DFT results

[PBE+U linear response] rhombohedral iron(III) oxide [No. 148], transition: Curie: paramagnetic Curie temperature θp from linear-response theory = -848 K; vs lab value: Fe2O3 (hematite, R-3c): Curie-Weiss temperature -2940 K